Relaxed structures from a DFT study of Ca on Ga's site next to Li on Ga's site in Ga2O3 (C2/m)

They can include metastable forms and reference structures, such as a clean host or a free molecule. Learned potentials proposed many of the starting structures, and made any amorphous part.

A periodic cell (CaGa66LiO102, net moment 1 μB), relaxed in HSE06:
170
Lattice="-3.3664 -4.563 -11.2802 -1.3865 -12.168 5.6401 -10.8923 6.084 -5.6401" pbc="T T T"
Ga -13.655 1.506 -15.247
O -13.085 -4.566 -13.497
O -13.099 -1.518 -13.507
O -13.085 1.52 -13.509
Ga -10.209 -3.075 -12.927
Ga -10.202 -0.029 -12.927
O -9.216 -4.594 -12.661
O -9.227 -1.551 -12.63
Ga -13.42 -6.084 -12.331
Ga -13.429 -3.044 -12.34
Ga -7.32 -1.639 -12.252
Ga -13.433 0.004 -12.337
O -5.408 -4.558 -11.654
O -11.569 -3.027 -11.655
O -11.556 -0.009 -11.657
O -11.56 -6.081 -11.649
O -7.463 -6.079 -10.953
O -13.574 -7.634 -10.918
O -13.613 -4.554 -10.938
O -7.472 -3.067 -10.885
O -13.619 -1.508 -10.925
Ga -11.958 -10.639 -10.29
Ga -11.685 -7.558 -10.174
Ga -5.606 -6.11 -10.229
Ga -11.745 -4.536 -10.234
Ga -5.558 -3.051 -10.23
Ga -11.733 -1.512 -10.235
Ga -11.73 1.531 -10.226
O -9.854 -4.49 -9.967
O -3.687 -6.117 -9.912
O -9.824 -1.512 -9.897
O -9.807 1.519 -9.906
O -9.87 -7.494 -9.766
Ga -8.849 -6.015 -9.691
Ga -8.829 -3.027 -9.591
Ga -8.854 -0.004 -9.553
O -9.12 -10.324 -9.383
O -11.931 -12.119 -9.098
O -12.05 -9.188 -9.106
O -12.19 -6.023 -9.086
O -5.836 -4.562 -9.098
O -12.099 -3.012 -9.072
O -12.044 0.011 -9.078
O -12.042 3.055 -9.076
O -5.952 -7.629 -9.034
O -5.893 -1.539 -9.05
O -8.631 -9.731 -8.343
O -8.202 -5.791 -8.013
O -8.352 -2.974 -7.832
O -8.339 0.024 -7.808
O -8.329 -12.292 -7.705
Ga -5.473 -13.688 -7.296
Ga -5.426 -10.671 -7.306
Ga -11.678 -9.169 -7.31
Ga -5.374 -7.607 -7.281
Ga -11.688 -6.059 -7.323
Ga -5.476 -4.565 -7.31
Ga -11.595 -3.032 -7.306
Ga -5.452 -1.527 -7.276
Ga -11.571 0.008 -7.306
Ga -11.576 3.049 -7.305
O -4.446 -12.191 -7.011
O -10.613 -10.669 -6.993
O -4.431 -9.155 -7.029
Ca -8.683 -7.669 -7.048
O -10.839 -7.614 -7.036
O -4.442 -6.061 -7.022
O -10.632 -4.567 -7.039
O -4.465 -3.05 -7.01
O -10.597 -1.516 -7.009
O -10.584 1.531 -7.014
O -10.595 4.572 -7.033
Ga -8.694 -4.539 -6.71
Ga -2.565 -3.049 -6.683
Ga -8.689 -1.5 -6.658
Ga -8.674 1.544 -6.667
Ga -8.747 -10.855 -6.476
O -6.787 -13.713 -5.967
O -6.805 -10.667 -6.044
O -12.977 -9.166 -5.984
O -6.672 -7.652 -5.964
O -12.979 -6.055 -5.973
O -6.779 -4.532 -5.998
O -6.793 -1.497 -5.984
O -6.775 1.556 -5.994
O -8.835 -9.291 -5.298
O -8.837 -5.988 -5.288
O -2.721 -4.575 -5.301
O -8.849 -3.014 -5.275
O -2.717 -1.523 -5.278
O -8.841 0.024 -5.253
O -8.834 3.06 -5.274
O -8.86 -12.259 -5.174
Ga -6.988 -6.109 -4.652
Ga -6.941 -9.126 -4.621
Ga -13.087 -7.597 -4.595
Ga -6.961 -3.046 -4.605
Ga -6.957 -0.003 -4.57
Ga -6.916 3.057 -4.607
Ga -6.918 -12.205 -4.546
O -5.037 -15.189 -4.275
O -5.011 -12.178 -4.269
O -5.03 -9.144 -4.252
O -11.159 -7.603 -4.272
O -5.077 -6.092 -4.253
O -11.198 -4.553 -4.26
O -5.056 -3.038 -4.275
O -11.171 -1.528 -4.254
O -5.045 0.004 -4.271
O -11.213 1.514 -4.275
Ga -4.017 -13.694 -3.974
Ga -4.031 -10.651 -3.968
Ga -10.179 -9.135 -4.011
Ga -4.071 -7.604 -3.983
Ga -10.171 -6.067 -4.019
Ga -4.083 -4.572 -4.035
Ga -10.184 -3.05 -3.982
Ga -4.061 -1.526 -3.992
Ga -10.207 0.007 -3.98
Ga -10.207 3.025 -4.001
O -7.298 -4.575 -3.455
O -7.253 -10.66 -3.445
O -7.316 -7.612 -3.431
O -7.279 -1.536 -3.419
O -7.255 1.546 -3.436
O -3.561 -4.574 -2.296
O -3.581 -13.695 -2.194
O -3.613 -10.642 -2.184
O -9.719 -9.124 -2.223
O -3.644 -7.586 -2.194
O -9.737 -6.067 -2.217
O -9.707 -3.048 -2.208
O -3.607 -1.556 -2.224
O -3.608 1.474 -2.193
Ga -6.828 -10.643 -1.665
Ga -6.831 -7.591 -1.663
Ga -6.884 -4.596 -1.705
Ga -6.831 -1.563 -1.641
O -5.851 -12.169 -1.365
O -5.863 -9.114 -1.351
O -12 -4.554 -1.389
O -5.872 -3.106 -1.288
O -5.884 -6.071 -1.209
Ga -10.09 -7.608 -1.103
Ga -3.896 -6.035 -1.061
Ga -10.1 -4.544 -1.07
Ga -3.875 -3.089 -1.086
Ga -3.949 -12.168 -1.029
Ga -3.945 -9.115 -1.04
Ga -3.93 -0.057 -1.048
O -2.047 -9.121 -0.363
O -2.003 -6.13 -0.374
O -2.002 -2.998 -0.366
O -8.185 -7.561 -0.348
O -8.169 -4.628 -0.335
O -3.985 -4.551 0.208
O -10.351 -6.102 0.332
O -4.118 -10.627 0.378
O -4.077 -7.604 0.377
Li -5.696 -4.271 0.678
Ga -2.164 -7.602 1.014
Ga -2.221 -10.641 1.055
Ga -2.265 -4.567 1.05
O -6.375 -9.06 1.408
Ga -5.454 -10.648 1.672
Ga -5.21 -7.69 1.798
O -2.552 -12.168 2.207
O -2.582 -9.107 2.209
O -2.555 -6.106 2.209
Ga -2.091 -12.166 3.977

A periodic cell (CaGa66LiO102, charge -1), relaxed in HSE06:
170
Lattice="-3.3664 -4.563 -11.2802 -1.3865 -12.168 5.6401 -10.8923 6.084 -5.6401" pbc="T T T"
Ga -13.616 1.511 -15.247
O -13.093 -4.567 -13.498
O -13.107 -1.518 -13.5
O -13.092 1.52 -13.493
Ga -10.215 -3.076 -12.934
Ga -10.24 -0.049 -12.927
O -9.215 -4.587 -12.665
O -9.236 -1.556 -12.638
Ga -13.425 -6.088 -12.328
Ga -13.438 -3.046 -12.338
Ga -13.447 0.003 -12.326
O -11.561 -6.072 -11.657
O -5.399 -4.555 -11.653
O -11.575 -3.03 -11.659
O -11.583 -0.025 -11.64
O -7.456 -6.068 -10.951
O -13.576 -7.62 -10.921
O -13.619 -4.553 -10.933
O -7.469 -3.059 -10.892
Ga -11.876 -10.623 -10.241
Ga -11.666 -7.573 -10.182
Ga -5.594 -6.104 -10.23
Ga -11.745 -4.539 -10.24
Ga -5.55 -3.045 -10.234
Ga -11.738 -1.509 -10.233
Ga -11.734 1.533 -10.22
Li -8.817 -8.939 -10.053
O -9.852 -4.48 -9.972
O -3.672 -6.105 -9.907
O -9.822 -1.502 -9.903
O -9.823 1.526 -9.859
O -9.849 -7.494 -9.807
Ga -8.85 -6.004 -9.699
Ga -8.824 -3.016 -9.598
Ga -8.837 0.008 -9.586
O -9.462 -10.487 -9.346
O -12.003 -12.14 -9.086
O -12.103 -9.159 -9.086
O -12.171 -6.028 -9.093
O -5.839 -4.557 -9.097
O -12.092 -3.014 -9.075
O -5.898 -1.53 -9.063
O -12.057 0.01 -9.074
O -12.051 3.058 -9.068
O -5.947 -7.625 -9.037
O -8.722 -9.767 -8.31
O -8.212 -5.81 -8.012
O -8.353 -2.983 -7.835
O -8.34 0.022 -7.826
O -8.292 -12.326 -7.736
Ga -5.463 -13.693 -7.296
Ga -5.437 -10.672 -7.312
Ga -11.668 -9.18 -7.304
Ga -5.384 -7.608 -7.279
Ga -11.684 -6.065 -7.326
Ga -5.478 -4.561 -7.308
Ga -11.592 -3.035 -7.308
Ga -5.455 -1.522 -7.289
Ga -11.57 0.007 -7.307
Ga -11.578 3.053 -7.3
Ca -8.683 -7.732 -7.091
O -4.448 -12.188 -7.011
O -4.437 -9.155 -7.031
O -10.838 -7.617 -7.028
O -4.45 -6.061 -7.023
O -10.631 -4.57 -7.04
O -4.468 -3.044 -7.015
O -10.593 -1.518 -7.017
O -10.588 1.532 -7.009
O -10.587 4.571 -7.022
O -10.699 -10.704 -6.9
Ga -8.693 -4.555 -6.708
Ga -2.567 -3.043 -6.678
Ga -8.684 -1.502 -6.668
Ga -8.675 1.543 -6.682
Ga -8.705 -13.792 -6.628
Ga -8.77 -10.818 -6.611
O -6.81 -10.664 -6.055
O -6.776 -13.722 -5.968
O -12.984 -9.156 -5.975
O -6.682 -7.649 -5.968
O -12.979 -6.054 -5.976
O -6.779 -4.532 -5.992
O -6.793 -1.495 -5.993
O -6.779 1.551 -6.002
O -8.843 -9.295 -5.301
O -2.74 -7.602 -5.28
O -8.833 -5.987 -5.281
O -2.731 -4.57 -5.29
O -8.845 -3.02 -5.274
O -2.722 -1.515 -5.274
O -8.845 0.023 -5.266
O -8.833 3.058 -5.279
O -8.861 -12.234 -5.221
Ga -6.94 -12.19 -4.582
Ga -6.964 -9.132 -4.639
Ga -13.086 -7.601 -4.595
Ga -6.994 -6.107 -4.634
Ga -6.964 -3.055 -4.587
Ga -6.955 0.001 -4.588
Ga -6.917 3.06 -4.603
O -5.025 -15.194 -4.268
O -5.022 -12.177 -4.272
O -5.046 -9.144 -4.254
O -11.161 -7.606 -4.265
O -5.077 -6.092 -4.258
O -11.189 -4.561 -4.264
O -5.055 -3.028 -4.284
O -11.164 -1.533 -4.266
O -5.045 0.016 -4.269
O -11.202 1.52 -4.277
Ga -4.017 -13.687 -3.976
Ga -4.046 -10.65 -3.969
Ga -10.171 -9.136 -4.012
Ga -4.083 -7.608 -3.977
Ga -10.165 -6.075 -4.013
Ga -4.091 -4.568 -4.019
Ga -10.182 -3.054 -3.981
Ga -4.063 -1.515 -3.984
Ga -10.207 0.005 -3.985
Ga -10.198 3.031 -3.999
O -7.263 -10.662 -3.451
O -7.326 -7.619 -3.435
O -7.275 -4.574 -3.418
O -7.292 -1.523 -3.433
O -7.269 1.54 -3.442
O -3.571 -4.573 -2.281
O -3.593 -13.686 -2.191
O -3.617 -10.64 -2.186
O -9.713 -9.116 -2.218
O -3.636 -7.592 -2.195
O -9.733 -6.073 -2.212
O -9.71 -3.05 -2.207
O -3.595 -1.552 -2.22
O -3.605 1.472 -2.196
Ga -6.832 -10.643 -1.675
Ga -6.835 -7.596 -1.669
Ga -6.84 -1.546 -1.656
Ga -6.836 -4.58 -1.645
O -5.855 -12.166 -1.365
O -5.864 -9.119 -1.359
O -11.985 -4.558 -1.379
O -5.852 -3.061 -1.349
O -5.868 -6.091 -1.245
Ga -10.075 -7.601 -1.079
Ga -10.077 -4.551 -1.056
Ga -3.903 -3.088 -1.065
Ga -3.925 -0.052 -1.052
Ga -3.953 -12.162 -1.026
Ga -3.947 -9.111 -1.031
Ga -3.906 -6.044 -1.043
O -2.042 -9.127 -0.367
O -2 -6.132 -0.377
O -2.002 -2.995 -0.36
O -8.166 -7.556 -0.332
O -8.169 -4.612 -0.324
O -3.984 -4.555 0.22
O -10.303 -6.099 0.349
O -4.116 -10.626 0.379
O -4.074 -7.611 0.379
Ga -2.171 -7.609 1.018
Ga -2.254 -4.57 1.045
Ga -2.212 -10.646 1.052
O -6.389 -9.052 1.4
Ga -5.457 -10.622 1.672
Ga -5.281 -7.601 1.772
O -2.542 -12.171 2.209
O -2.545 -9.123 2.206
O -2.519 -6.108 2.197
Ga -2.079 -12.166 3.979

A periodic cell (CaGa66LiO102, charge -2, net moment 1 μB), relaxed in HSE06:
170
Lattice="-3.3664 -4.563 -11.2802 -1.3865 -12.168 5.6401 -10.8923 6.084 -5.6401" pbc="T T T"
Ga -13.571 1.513 -15.263
O -13.09 -4.574 -13.496
O -13.124 -1.52 -13.496
O -13.108 1.523 -13.484
Ga -10.208 -0.013 -12.951
Ga -10.206 -3.056 -12.933
O -9.205 -4.565 -12.68
O -9.228 -1.533 -12.647
Ga -13.422 -6.093 -12.317
Ga -13.428 -3.052 -12.333
Ga -13.431 0 -12.322
O -11.557 -6.1 -11.657
O -11.57 -3.014 -11.667
O -11.554 -0.004 -11.651
O -5.368 -4.518 -11.638
O -7.379 -6.089 -11.023
O -13.587 -7.62 -10.932
O -13.597 -4.552 -10.932
O -7.463 -3.047 -10.889
O -13.615 -1.508 -10.923
Ga -11.737 -10.67 -10.255
Ga -11.663 -7.612 -10.199
Ga -5.63 -6.084 -10.223
Ga -11.694 -4.561 -10.224
Ga -5.559 -3.04 -10.237
Ga -11.71 -1.527 -10.238
Ga -11.716 1.521 -10.234
Li -8.863 -6.082 -9.892
O -3.68 -6.085 -9.913
O -9.878 -4.547 -9.932
O -9.806 -1.542 -9.9
O -9.807 1.499 -9.913
O -9.843 -7.66 -9.816
Ga -8.857 -9.154 -9.674
Ga -8.846 -3.128 -9.601
Ga -8.815 -0.028 -9.632
O -12.08 -12.194 -9.081
O -12.162 -9.182 -9.113
O -12.181 -6.066 -9.108
O -5.871 -4.549 -9.065
O -12.124 -3.014 -9.072
O -5.884 -1.514 -9.073
O -12.064 0.003 -9.082
O -12.031 3.046 -9.076
O -5.913 -7.602 -9.032
O -8.333 -5.663 -8.061
O -8.217 -9.419 -7.996
O -8.347 0.03 -7.855
O -8.367 -12.249 -7.832
O -8.372 -2.95 -7.825
Ga -11.694 -6.055 -7.351
Ga -5.444 -13.691 -7.293
Ga -5.452 -10.66 -7.306
Ga -11.692 -9.16 -7.347
Ga -5.381 -7.61 -7.269
Ga -5.428 -4.544 -7.295
Ga -11.608 -3.028 -7.317
Ga -5.456 -1.508 -7.298
Ga -11.609 0.005 -7.308
Ga -11.592 3.035 -7.298
O -4.446 -12.177 -7.016
O -10.633 -10.647 -7.037
O -4.437 -9.154 -7.018
O -10.855 -7.606 -7.048
O -4.437 -6.061 -7.01
O -10.639 -4.563 -7.023
O -4.455 -3.019 -7.004
O -10.62 -1.509 -7.009
O -10.602 1.513 -7.021
O -10.606 4.557 -7.021
Ca -8.705 -7.592 -6.898
Ga -8.686 -10.694 -6.701
Ga -2.556 -3.04 -6.675
Ga -8.697 -1.466 -6.691
Ga -8.692 1.536 -6.695
Ga -8.698 -13.733 -6.65
Ga -8.718 -4.44 -6.624
O -6.779 -13.696 -5.993
O -6.76 -10.693 -5.991
O -12.973 -9.158 -5.984
O -12.974 -6.045 -5.982
O -6.778 -4.532 -6.018
O -6.792 -1.498 -5.996
O -6.8 1.524 -6.006
O -6.646 -7.587 -5.927
O -8.846 -12.204 -5.272
O -2.72 -4.562 -5.268
O -8.849 -2.991 -5.255
O -2.704 -1.513 -5.278
O -8.854 0.009 -5.278
O -8.864 3.03 -5.284
O -8.818 -9.273 -5.243
O -8.827 -5.917 -5.239
Ga -6.931 -12.167 -4.595
Ga -6.955 -9.125 -4.608
Ga -13.076 -7.604 -4.598
Ga -6.956 -6.082 -4.605
Ga -6.943 -3.028 -4.581
Ga -6.958 -0.001 -4.585
Ga -6.969 3.031 -4.598
O -5.021 -15.199 -4.258
O -5.007 -12.176 -4.257
O -11.152 -7.612 -4.285
O -11.195 -4.555 -4.272
O -5.034 -3.03 -4.283
O -11.179 -1.525 -4.281
O -5.045 0.005 -4.278
O -11.188 1.519 -4.27
O -5.029 -9.135 -4.242
O -5.037 -6.068 -4.24
Ga -4.009 -13.692 -3.973
Ga -4.027 -10.648 -3.973
Ga -10.177 -9.156 -4.007
Ga -4.059 -7.6 -3.977
Ga -10.183 -6.07 -3.999
Ga -4.054 -4.551 -3.963
Ga -10.205 -3.043 -3.972
Ga -4.048 -1.511 -3.989
Ga -10.204 0 -3.981
Ga -10.214 3.047 -3.992
O -7.253 -10.657 -3.425
O -7.321 -7.603 -3.433
O -7.257 -4.544 -3.434
O -7.283 -1.516 -3.424
O -7.304 1.514 -3.434
O -3.544 -1.523 -2.25
O -3.585 -13.685 -2.188
O -3.609 -10.638 -2.183
O -9.751 -9.127 -2.217
O -3.61 -7.593 -2.195
O -9.749 -6.084 -2.217
O -3.585 -4.541 -2.198
O -9.726 -3.047 -2.212
O -3.599 1.492 -2.182
Ga -6.83 -10.638 -1.652
Ga -6.848 -7.595 -1.665
Ga -6.83 -4.554 -1.655
Ga -6.83 -1.522 -1.636
O -5.849 -12.162 -1.354
O -5.857 -9.112 -1.356
O -5.849 -6.082 -1.382
O -11.973 -4.56 -1.38
O -5.84 -3.04 -1.368
Ga -10.084 -7.605 -1.068
Ga -3.946 -12.161 -1.028
Ga -3.946 -9.11 -1.032
Ga -3.936 -6.062 -1.042
Ga -10.062 -4.562 -1.047
Ga -3.918 -3.004 -1.022
Ga -3.92 -0.046 -1.013
O -2.052 -9.116 -0.363
O -8.203 -7.627 -0.381
O -2.048 -6.097 -0.371
O -8.191 -4.595 -0.387
O -2.007 -3.089 -0.346
O -10.26 -6.116 0.343
O -4.094 -4.581 0.346
O -4.115 -10.629 0.387
O -4.104 -7.607 0.381
Ga -2.204 -7.61 1.036
Ga -2.216 -10.644 1.051
Ga -2.224 -4.558 1.06
O -6.475 -6.14 1.316
O -6.446 -9.138 1.377
Ga -5.451 -10.647 1.691
Ga -5.454 -7.613 1.678
O -2.522 -12.172 2.206
O -2.536 -9.126 2.211
O -2.481 -6.103 2.191
Ga -2.074 -12.164 3.983

A periodic cell (CaGa66LiO102, net moment 1 μB), relaxed in DD-r2SCAN (26.5% exact exchange):
170
Lattice="-3.3153 -4.5262 -11.2031 -1.3831 -12.0698 5.6015 -10.7797 6.0349 -5.6015" pbc="T T T"
Ga -13.491 1.494 -15.146
O -12.927 -4.531 -13.406
O -12.942 -1.505 -13.417
O -12.929 1.508 -13.418
Ga -10.094 -3.052 -12.841
Ga -10.088 -0.031 -12.84
O -9.103 -4.558 -12.578
O -9.115 -1.54 -12.547
Ga -13.276 -3.02 -12.257
Ga -13.281 0.004 -12.253
Ga -13.268 -6.037 -12.245
Ga -7.226 -1.624 -12.172
O -11.424 -6.035 -11.563
O -5.332 -4.522 -11.574
O -11.435 -3.003 -11.572
O -11.423 -0.009 -11.573
O -7.373 -6.032 -10.884
O -13.466 -4.519 -10.868
O -13.474 -1.497 -10.856
O -13.427 -7.573 -10.847
O -7.382 -3.045 -10.817
Ga -11.816 -10.552 -10.218
Ga -5.534 -6.062 -10.16
Ga -11.616 -4.502 -10.165
Ga -5.487 -3.027 -10.164
Ga -11.605 -1.501 -10.167
Ga -11.602 1.518 -10.155
Ga -11.558 -7.5 -10.1
O -9.743 -4.457 -9.897
O -3.634 -6.068 -9.842
O -9.714 -1.502 -9.828
O -9.697 1.507 -9.836
O -9.755 -7.437 -9.682
Ga -8.738 -5.967 -9.628
Ga -8.719 -3.005 -9.526
Ga -8.748 -0.005 -9.49
O -9.064 -10.263 -9.345
O -11.809 -12.022 -9.036
O -11.93 -9.113 -9.04
O -5.889 -7.568 -8.97
O -12.063 -5.977 -9.023
O -5.767 -4.526 -9.039
O -11.975 -2.99 -9.011
O -5.827 -1.528 -8.991
O -11.921 0.01 -9.017
O -11.921 3.03 -9.013
O -8.558 -9.662 -8.324
O -8.093 -5.731 -7.964
O -8.25 -2.947 -7.779
O -8.237 0.024 -7.757
O -8.235 -12.19 -7.66
Ga -5.363 -10.587 -7.258
Ga -11.559 -9.096 -7.258
Ga -11.566 -6.008 -7.272
Ga -5.419 -4.529 -7.264
Ga -11.477 -3.006 -7.258
Ga -11.455 0.01 -7.257
Ga -11.459 3.025 -7.256
Ga -5.412 -13.578 -7.25
Ga -5.309 -7.545 -7.233
Ga -5.392 -1.516 -7.229
O -4.387 -12.095 -6.967
O -4.371 -9.083 -6.986
O -10.724 -7.553 -6.98
Ca -8.578 -7.62 -7.039
O -4.383 -6.01 -6.979
O -10.515 -4.528 -6.995
O -4.409 -3.026 -6.966
O -10.483 -1.502 -6.964
O -10.469 1.519 -6.968
O -10.478 4.534 -6.988
O -10.499 -10.583 -6.948
Ga -8.599 -4.502 -6.663
Ga -2.528 -3.025 -6.637
Ga -8.594 -1.487 -6.613
Ga -8.577 1.532 -6.625
Ga -8.654 -10.768 -6.44
O -6.731 -10.58 -6.009
O -6.7 -4.493 -5.954
O -6.697 1.542 -5.952
O -6.71 -13.602 -5.927
O -12.842 -9.091 -5.938
O -6.594 -7.59 -5.925
O -12.843 -6.005 -5.93
O -6.715 -1.485 -5.94
O -8.745 -9.215 -5.274
O -8.747 -5.942 -5.263
O -2.688 -4.539 -5.267
O -8.759 -2.989 -5.244
O -2.685 -1.511 -5.247
O -8.751 0.024 -5.222
O -8.741 3.037 -5.243
O -8.768 -12.161 -5.146
Ga -6.871 -9.051 -4.595
Ga -12.957 -7.536 -4.565
Ga -6.916 -6.062 -4.628
Ga -6.888 -3.022 -4.576
Ga -6.843 3.031 -4.578
Ga -6.848 -12.108 -4.519
Ga -6.885 -0.003 -4.542
O -4.98 -15.066 -4.247
O -4.958 -12.079 -4.242
O -4.978 -9.071 -4.225
O -11.051 -7.542 -4.235
O -5.024 -6.044 -4.223
O -11.086 -4.517 -4.228
O -5.003 -3.014 -4.241
O -11.059 -1.518 -4.221
O -4.992 0.002 -4.241
O -11.102 1.501 -4.242
Ga -10.068 -9.059 -3.988
Ga -4.022 -7.544 -3.957
Ga -10.061 -6.02 -3.994
Ga -4.033 -4.537 -4.005
Ga -10.074 -3.027 -3.952
Ga -4.01 -1.514 -3.964
Ga -10.099 0.006 -3.953
Ga -10.097 2.998 -3.976
Ga -3.966 -13.582 -3.948
Ga -3.98 -10.565 -3.944
O -7.187 -10.575 -3.427
O -7.252 -7.551 -3.413
O -7.234 -4.539 -3.436
O -7.212 -1.523 -3.396
O -7.188 1.533 -3.413
O -3.517 -4.538 -2.276
O -3.535 -13.585 -2.18
O -3.567 -10.557 -2.173
O -9.612 -9.05 -2.211
O -3.596 -7.526 -2.183
O -9.629 -6.018 -2.204
O -9.598 -3.026 -2.192
O -3.561 -1.544 -2.208
O -3.562 1.464 -2.181
Ga -6.766 -10.558 -1.659
Ga -6.769 -7.532 -1.658
Ga -6.823 -4.559 -1.7
Ga -6.767 -1.55 -1.631
O -5.792 -12.071 -1.362
O -5.803 -9.042 -1.35
O -11.88 -4.517 -1.384
O -5.814 -3.083 -1.281
O -5.824 -6.023 -1.216
Ga -9.987 -7.546 -1.095
Ga -3.86 -5.99 -1.051
Ga -9.999 -4.509 -1.059
Ga -3.839 -3.065 -1.074
Ga -3.908 -12.069 -1.024
Ga -3.904 -9.042 -1.037
Ga -3.887 -0.055 -1.042
O -2.023 -9.048 -0.359
O -1.981 -6.079 -0.367
O -1.98 -2.977 -0.358
O -8.1 -7.498 -0.343
O -8.079 -4.589 -0.324
O -3.956 -4.516 0.211
O -10.249 -6.051 0.326
O -4.082 -10.541 0.368
O -4.042 -7.543 0.365
Li -5.667 -4.244 0.653
Ga -2.202 -10.556 1.044
Ga -2.148 -7.542 1.005
Ga -2.25 -4.532 1.044
O -6.32 -8.99 1.395
Ga -5.401 -10.563 1.658
Ga -5.166 -7.627 1.776
O -2.541 -12.07 2.191
O -2.57 -9.034 2.192
O -2.545 -6.059 2.195
Ga -2.079 -12.069 3.946

A periodic cell (CaGa66LiO102, charge -1), relaxed in DD-r2SCAN (26.5% exact exchange):
170
Lattice="-3.3153 -4.5262 -11.2031 -1.3831 -12.0698 5.6015 -10.7797 6.0349 -5.6015" pbc="T T T"
Ga -13.443 1.496 -15.144
O -12.933 -4.534 -13.405
O -12.949 -1.508 -13.407
O -12.933 1.505 -13.399
Ga -10.097 -3.057 -12.845
Ga -10.128 -0.058 -12.839
O -9.099 -4.555 -12.58
O -9.122 -1.549 -12.553
Ga -13.283 -3.025 -12.252
Ga -13.271 -6.043 -12.241
Ga -13.294 0.001 -12.239
O -11.423 -6.027 -11.569
O -5.32 -4.522 -11.571
O -11.439 -3.009 -11.574
O -11.45 -0.029 -11.553
O -7.362 -6.024 -10.879
O -13.47 -4.521 -10.862
O -13.426 -7.561 -10.847
O -7.376 -3.04 -10.822
Ga -11.717 -10.539 -10.16
Ga -5.518 -6.057 -10.159
Ga -11.614 -4.506 -10.168
Ga -5.475 -3.025 -10.166
Ga -11.608 -1.501 -10.162
Ga -11.539 -7.516 -10.107
Ga -11.605 1.518 -10.148
Li -8.735 -8.881 -9.999
O -9.738 -4.447 -9.9
O -3.615 -6.057 -9.836
O -9.71 -1.495 -9.832
O -9.712 1.512 -9.788
O -9.736 -7.433 -9.718
Ga -8.736 -5.956 -9.633
Ga -8.713 -2.995 -9.53
Ga -8.729 0.005 -9.521
O -9.403 -10.426 -9.31
O -11.884 -12.05 -9.021
O -11.978 -9.085 -9.017
O -5.881 -7.567 -8.972
O -12.043 -5.982 -9.027
O -5.768 -4.523 -9.036
O -11.967 -2.994 -9.011
O -5.829 -1.521 -9.002
O -11.932 0.006 -9.01
O -11.928 3.031 -9.003
O -8.663 -9.698 -8.282
O -8.1 -5.75 -7.961
O -8.248 -2.959 -7.78
O -8.236 0.019 -7.774
O -8.2 -12.226 -7.692
Ga -5.371 -10.59 -7.262
Ga -11.56 -6.017 -7.272
Ga -5.419 -4.527 -7.26
Ga -11.472 -3.011 -7.257
Ga -11.451 0.006 -7.256
Ga -5.399 -13.588 -7.247
Ga -11.546 -9.109 -7.249
Ga -5.317 -7.549 -7.229
Ga -5.394 -1.513 -7.24
Ga -11.457 3.027 -7.249
Ca -8.578 -7.681 -7.079
O -4.387 -12.095 -6.965
O -4.377 -9.085 -6.985
O -10.721 -7.557 -6.969
O -4.39 -6.013 -6.977
O -10.512 -4.534 -6.995
O -4.41 -3.023 -6.969
O -10.477 -1.507 -6.97
O -10.47 1.518 -6.962
O -10.466 4.531 -6.973
O -10.588 -10.626 -6.853
Ga -8.595 -4.519 -6.658
Ga -8.606 -13.682 -6.585
Ga -8.68 -10.734 -6.574
Ga -2.528 -3.022 -6.631
Ga -8.587 -1.491 -6.62
Ga -8.576 1.528 -6.638
O -6.737 -10.58 -6.021
O -6.699 1.534 -5.958
O -6.697 -13.613 -5.928
O -12.847 -9.085 -5.927
O -6.603 -7.59 -5.928
O -12.841 -6.007 -5.931
O -6.698 -4.496 -5.945
O -6.713 -1.486 -5.948
O -8.754 -9.223 -5.279
O -8.741 -5.942 -5.252
O -2.696 -4.537 -5.254
O -8.768 -12.141 -5.192
O -2.706 -7.545 -5.247
O -8.753 -2.998 -5.24
O -2.687 -1.505 -5.241
O -8.753 0.02 -5.234
O -8.737 3.03 -5.247
Ga -6.867 -12.095 -4.554
Ga -6.893 -9.06 -4.614
Ga -12.954 -7.543 -4.564
Ga -6.92 -6.062 -4.608
Ga -6.889 -3.033 -4.556
Ga -6.88 -0.003 -4.557
Ga -6.844 3.03 -4.571
O -4.965 -15.075 -4.238
O -4.968 -12.081 -4.244
O -4.993 -9.075 -4.226
O -11.05 -7.547 -4.225
O -5.023 -6.047 -4.226
O -11.074 -4.528 -4.23
O -4.998 -3.008 -4.247
O -11.05 -1.525 -4.231
O -4.988 0.011 -4.237
O -11.089 1.505 -4.243
Ga -10.059 -9.063 -3.987
Ga -10.053 -6.031 -3.985
Ga -4.039 -4.535 -3.988
Ga -4.009 -1.507 -3.953
Ga -10.095 0.001 -3.956
Ga -10.085 3.002 -3.971
Ga -3.964 -13.579 -3.947
Ga -3.994 -10.567 -3.943
Ga -4.032 -7.551 -3.95
Ga -10.07 -3.034 -3.949
O -7.196 -10.579 -3.432
O -7.259 -7.562 -3.416
O -7.207 -4.54 -3.395
O -7.222 -1.513 -3.408
O -7.2 1.522 -3.417
O -3.522 -4.54 -2.262
O -3.547 -13.578 -2.175
O -3.569 -10.558 -2.173
O -9.603 -9.043 -2.204
O -3.586 -7.535 -2.182
O -9.621 -6.026 -2.196
O -9.6 -3.03 -2.188
O -3.545 -1.543 -2.202
O -3.556 1.459 -2.182
Ga -6.769 -10.561 -1.668
Ga -6.771 -7.539 -1.663
Ga -6.77 -4.546 -1.637
Ga -6.774 -1.537 -1.644
O -5.794 -12.071 -1.361
O -5.801 -9.05 -1.356
O -11.86 -4.525 -1.371
O -5.803 -6.047 -1.251
O -5.789 -3.039 -1.339
Ga -9.968 -7.54 -1.067
Ga -3.86 -3.066 -1.053
Ga -3.91 -12.066 -1.018
Ga -3.904 -9.042 -1.027
Ga -3.864 -6.001 -1.036
Ga -9.97 -4.52 -1.041
Ga -3.879 -0.053 -1.044
O -2.017 -9.056 -0.36
O -1.976 -6.084 -0.368
O -1.977 -2.977 -0.351
O -8.075 -7.496 -0.324
O -8.077 -4.575 -0.312
O -3.951 -4.525 0.221
O -10.192 -6.051 0.347
O -4.077 -10.543 0.372
O -4.038 -7.552 0.37
Ga -2.191 -10.563 1.044
Ga -2.152 -7.552 1.012
Ga -2.235 -4.537 1.04
O -6.333 -8.989 1.389
Ga -5.401 -10.543 1.66
Ga -5.234 -7.548 1.75
O -2.528 -12.075 2.196
O -2.53 -9.052 2.192
O -2.506 -6.064 2.184
Ga -2.063 -12.071 3.951
